Simulation summary

We ran HSE06 on HfTi2SiC4 in P3m1, #156 and found that its electron band mass is 0.65 mₑ.

We ran r2SCAN on MgHg3S3Te in Pmn21, #31 and found that its electron band mass is 0.09 mₑ.

When Sr2Ca2IBr7 in Cm, #8 is calculated with r²SCAN+D3(BJ) (remark: doubtful), the electron band mass is 0.79 mₑ.

When SnSi2Ge2O9 in C2, #5 is calculated with HSE06 (remark: doubtful), the electron band mass is 1.78 mₑ.

We ran SCAN+rVV10 on Al2BPAs2 in P3m1, #156 and found that its electron band mass is 0.19 mₑ.

We ran HSEsol on Sr2LuFeO6 in Fm-3m, #225 (remark: not the ground state) and found that its electron band mass is 0.88 mₑ.

When MgCdSi2SbP3 in P1, #1 is calculated with PBEsol, the electron band mass is 0.32 mₑ.

We ran r2SCAN on YSc2InN4 in I-4m2, #119 and found that its electron band mass is 0.34 mₑ.

When LaGd2Al3Te6 in P1, #1 is calculated with r2SCAN (remark: doubtful: the gap is so narrow that the bands may be inverted), the electron band mass is 0.07 mₑ.

We ran HSE06 on CaGaAlS4 in P4/nbm, #125 and found that its electron band mass is 0.37 mₑ.

We ran r2SCAN on Sn2AlNbO6 in Pmm2, #25 (remark: doubtful) and found that its electron band mass is 1.00 mₑ.

When ordered Sr0.5Ca0.5O2 in C2, #5 is calculated with MVS, the electron band mass is 1.21 mₑ.

We ran SOGGA on Rb2CaMgBi2 in P-4m2, #115 and found that its electron band mass is 0.09 mₑ.

When CaSn2Pb2S5 in Imm2, #44 is calculated with PBEsol (remark: doubtful: the gap is so narrow that the bands may be inverted), the electron band mass is 0.20 mₑ.

When Rb4HClBr2 in P2/m, #10 is calculated with r2SCAN (remark: doubtful), the electron band mass is 1.36 mₑ.

We ran LDA on OsIn3 in P42/mnm, #136 and found that its electron band mass is 0.58 mₑ.

We ran HSE06 on KTlH2Br4 in I422 (remark: doubtful) and found that its electron band mass is 0.46 mₑ.

We ran mBJ on Sn3PbCl8 in Cm, #8 and found that its electron band mass is 0.93 mₑ.

When MgCdSi2P4 in I-4, #82 is calculated with HSEsol, the electron band mass is 0.36 mₑ.

We ran r²SCAN+SOC on LiCu2SbS4 in I-42m, #121 and found that its electron band mass is 0.15 mₑ.

When Pb2Ge2STe3 in R3m, #160 is calculated with TASK, the electron band mass is 0.25 mₑ.

We ran rVV10 on MgSnGe2O4 in I4mm, #107 and found that its electron band mass is 0.55 mₑ.

We ran PBEsol on BiGaO3 in Cm, #8 and found that its electron band mass is 0.37 mₑ.

When LiThNS in R-3m, #166 is calculated with WC, the electron band mass is 0.63 mₑ.

We ran vdW-DF3-opt2 on KTlPdCl3Br in Pm, #6 and found that its electron band mass is 0.77 mₑ.

We ran v2-sregTM on Pb4S2SeTe in P4mm, #99 and found that its electron band mass is 1.08 mₑ.

When RbMgSbCl6 in P312, #149 is calculated with HSE06, the electron band mass is 1.27 mₑ.

We ran PBEsol on K2WO2F4 in C2/m, #12 (remark: doubtful) and found that its electron band mass is 6.96 mₑ.

When LaFI2 in P63/mmc is calculated with PBEsol+D3, the electron band mass is 1.49 mₑ.

When FrOsF6 in R-3m, #166 is calculated with HSE03 (remark: doubtful), the electron band mass is 6.52 mₑ.

When ZnGaSbTe in R3m is calculated with PBEsol, the electron band mass is 0.04 mₑ.

We ran LDA on RbNaMg2As2 in P4mm, #99 and found that its electron band mass is 0.12 mₑ.